{"compound": "Fe3CoPt6", "space_group": "P2_1/m", "method": "r2SCAN meta-GGA", "resistivity times mean free path along worst axis [×10⁻¹⁶ Ω m²]": 25.1, "spin polarisation of current [%]": 82}
{"compound": "ScTiCo2", "space_group": "P4/mmm", "method": "r2SCAN meta-GGA", "resistivity times mean free path along worst axis [×10⁻¹⁶ Ω m²]": 12.2, "spin polarisation of current [%]": 70}
{"compound": "CaLaAu4Zn2", "space_group": "P4/mmm", "method": "r2SCAN meta-GGA", "resistivity times mean free path along worst axis [×10⁻¹⁶ Ω m²]": 13.5}
{"compound": "Ta2Pd", "space_group": "Fmmm", "method": "r2SCAN meta-GGA", "resistivity times mean free path along worst axis [×10⁻¹⁶ Ω m²]": 12.1}
{"compound": "Sr3Pt3Zn8", "space_group": "Immm", "method": "r2SCAN meta-GGA", "resistivity times mean free path along worst axis [×10⁻¹⁶ Ω m²]": 23.9}
{"compound": "Ba2Pd12Bi7", "space_group": "P-3", "method": "r2SCAN meta-GGA", "resistivity times mean free path along worst axis [×10⁻¹⁶ Ω m²]": 30.5}
{"compound": "LaPd3Al2", "space_group": "P6/mmm", "method": "r2SCAN meta-GGA", "resistivity times mean free path along worst axis [×10⁻¹⁶ Ω m²]": 19.4}
{"compound": "Au4Al2Sn", "space_group": "R-3m", "method": "r2SCAN meta-GGA", "resistivity times mean free path along worst axis [×10⁻¹⁶ Ω m²]": 26.4}
{"compound": "HfFe3B2", "space_group": "P6/mmm", "method": "r2SCAN meta-GGA", "resistivity times mean free path along worst axis [×10⁻¹⁶ Ω m²]": 13.2, "spin polarisation of current [%]": 17}
{"compound": "Zr6NS", "space_group": "R32", "method": "r2SCAN meta-GGA", "resistivity times mean free path along worst axis [×10⁻¹⁶ Ω m²]": 42.0}
{"compound": "Ti8CrBi2", "space_group": "Immm", "method": "r2SCAN meta-GGA", "resistivity times mean free path along worst axis [×10⁻¹⁶ Ω m²]": 39.2}
{"compound": "Mg2PdSi2", "space_group": "P4/mbm", "method": "r2SCAN meta-GGA", "resistivity times mean free path along worst axis [×10⁻¹⁶ Ω m²]": 21.8}